Simulation summary

trigonal Ga$_{2}$InSb$_{3}$ (P3m1, trigonal) was studied in PET-MAD-S 1.6+D3(BJ) (machine-learned potential) (remark: without LO-TO splitting), where its highest phonon wavenumber at q = 0 (without LO–TO splitting) equals 223 1/cm.